First-principles data

amorphous form of Ga$_{2}$O$_{3}$, Ga atom (bonded to 4 O; to 5 O without the defect; 2.74 Å from the defect) at interstitial H (charge -1; as H on metal; nearest metals Ga at 1.5 Å, Ga at 2.2 Å, Ga at 2.7 Å, Ga at 2.8 Å and Ga at 2.9 Å)
functional: r²SCAN
remark: such values missed their lab check; a learned potential made the glass; usually not the lowest form at this charge
⁷¹Ga C_Q: -18.5 MHz
electric-field-gradient (EFG) asymmetry η: 0.71

gallium zinc oxide (amorphous, 1 Ga per 1 Zn), Ga atom (bonded to 4 O; 3.68 Å from the defect) at an O vacancy (charge +2; the missing O was bonded to 2 Ga and 1 Zn; nearest metals Ga at 3.0 Å, Zn at 3.0 Å, Ga at 3.0 Å, Ga at 3.0 Å and Ga at 3.7 Å)
functional: r²SCAN
remark: such values missed their lab check; a learned potential made the glass; includes a lasting rearrangement of the glass
⁷¹Ga C_Q: -16.4 MHz
electric-field-gradient (EFG) asymmetry η: 0.28

amorphous In-Ga oxide (In:Ga = 1:5), Ga atom (bonded to 5 O; 3.28 Å from the defect) at an O vacancy (charge +2; the missing O was bonded to 1 In and 2 Ga; nearest metals Ga at 1.7 Å, Ga at 2.3 Å, In at 2.5 Å, Ga at 3.0 Å and Ga at 3.2 Å)
functional: r²SCAN
remark: such values missed their lab check; a learned potential made the glass
⁷¹Ga C_Q: 15.9 MHz
electric-field-gradient (EFG) asymmetry η: 0.72

amorphous In-Ga-Zn oxide (In:Ga:Zn = 1:4:1), Ga atom (bonded to 4 O; 2.90 Å from the defect) at an O vacancy holding one H (charge -1; as H on metal; the missing O was bonded to 1 In, 1 Ga and 1 Zn; nearest metals Ga at 1.7 Å, In at 2.0 Å, Zn at 2.2 Å, Ga at 3.2 Å and Ga at 3.7 Å)
functional: HSE06 on r²SCAN geometries
remark: such values missed their lab check; a learned potential made the glass; metals trap two of the electrons, and in HSE06 such forms are almost never as stable as charge +1
⁷¹Ga C_Q: 17.6 MHz

amorphous Ga-Zn oxide (Ga:Zn = 2:1), Ga atom (bonded to 5 O; 2.70 Å from the defect) at interstitial H (charge -1; as a hydroxyl; nearest metals Ga at 2.4 Å, Zn at 2.5 Å, Zn at 2.6 Å, Zn at 2.6 Å and Ga at 2.7 Å)
functional: LAK on r²SCAN geometries
remark: such values missed their lab check; a learned potential made the glass; metals trap two of the electrons; includes a lasting rearrangement of the glass
⁷¹Ga C_Q: -10.1 MHz

amorphous form of InGaZnO$_{4}$, Ga atom (with a share of the trapped electrons; neighbours O at 1.84, 1.91 and 1.91 Å; nearest metal In at 2.64 Å; 1.71 Å from the defect) at an O vacancy with one H 2.2 Å away (charge -1; as H on metal; the missing O was bonded to 1 In, 1 Ga and 1 Zn; the metals nearest to the vacant site are In at 1.6 Å, Ga at 1.7 Å, Zn at 2.5 Å, Zn at 2.7 Å and Ga at 3.7 Å)
functional: LAK on r²SCAN geometries
remark: such values missed their lab check; a learned potential made the glass; metals trap two of the electrons, and in HSE06 such forms are almost never as stable as charge +1
⁷¹Ga C_Q: -14.2 MHz
electric-field-gradient (EFG) asymmetry η: 0.62

indium gallium oxide (amorphous, 2 In per 1 Ga), Ga atom (bonded to 4 O at 1.81 to 1.95 Å), quenched, defect-free, sample ID 3
functional: r²SCAN with semicore states
remark: such values missed their lab check; a learned potential made the glass
⁷¹Ga C_Q: -11.9 MHz

indium gallium oxide (amorphous, 3 In per 1 Ga), Ga atom (bonded to 4 O; 3.43 Å from the defect) at an O vacancy holding one H (charge +1; as H on metal; the missing O was bonded to 2 In and 2 Ga; nearest metals Ga at 1.9 Å, In at 2.3 Å, Ga at 2.4 Å, In at 2.5 Å and Ga at 3.4 Å)
functional: r²SCAN
remark: such values missed their lab check; a learned potential made the glass; the structure isn't a minimum in HSE06; includes a lasting rearrangement of the glass
⁷¹Ga C_Q: 14.1 MHz
electric-field-gradient (EFG) asymmetry η: 0.39

amorphous mixed oxide of indium, gallium and zinc in the atomic proportions 2:3:1, Ga atom (bonded to 4 O at 1.81 to 1.87 Å) (the 3rd highest in coupling of 3 such), quenched, defect-free, sample ID 7
functional: r²SCAN with semicore states
remark: such values missed their lab check; a learned potential made the glass; the sign means little, as η is near 1
⁷¹Ga C_Q: -12.3 MHz

indium gallium oxide (amorphous, 1 In per 2 Ga), Ga atom (bonded to 6 O; 3.86 Å from the defect) at an O vacancy (charge 0; the missing O was bonded to 2 In and 1 Ga; nearest metals In at 1.6 Å, Ga at 1.8 Å, In at 2.7 Å, Ga at 3.0 Å and Ga at 3.3 Å)
functional: r²SCAN
remark: such values missed their lab check; a learned potential made the glass
⁷¹Ga C_Q: 14.9 MHz
electric-field-gradient (EFG) asymmetry η: 0.17

amorphous mixed oxide of indium, gallium and zinc in the atomic proportions 3:1:1, Ga atom (bonded to 5 O; 2.58 Å from the defect) at an O vacancy holding two H (charge +2; as one H on metal and a hydroxyl; the missing O was bonded to 4 In; nearest metals In at 2.1 Å, In at 2.5 Å, In at 2.6 Å, In at 3.1 Å and In at 3.7 Å)
functional: HSE06 on r²SCAN geometries
remark: such values missed their lab check; a learned potential made the glass
⁷¹Ga C_Q: 25.7 MHz

gallium zinc oxide (amorphous, 5 Ga per 1 Zn), Ga atom (bonded to 5 O at 1.86 to 2.10 Å), quenched, defect-free, sample ID 4
functional: LAK on r²SCAN geometries
remark: such values missed their lab check; a learned potential made the glass; the sign means little, as η is near 1
⁷¹Ga C_Q: -8.5 MHz